DFT results

ωB97M-V//r2SCAN+rVV10 gives AlMe2Cl adsorbed on bare wurtzite ZnO(10-10) (coverage 0.75 per nm², intact) (remark: not checked against measurements; at best metastable, as a reacted form is lower in r2SCAN+rVV10) an adsorption energy relative to half a free dimethylaluminum chloride molecule, [AlMe2Cl]2 of -2.24 eV.
r2SCAN gives an O atom (bonded to 3 In and 1 Ga; to 2 In and 1 Ga without the defect; 2.28 Å from the defect) at interstitial H (charge -1; as H on metal; nearest metals In at 1.8 Å, Ga at 1.9 Å, In at 2.8 Å, In at 3.0 Å and In at 3.2 Å) in amorphous In-Ga-Zn oxide (In:Ga:Zn = 3:1:1) (remark: such values missed their lab check; a learned potential made the glass; usually not the lowest form at this charge) a ¹⁷O quadrupolar coupling constant C_Q of 4.03 MHz and an EFG tensor asymmetry of 0.33.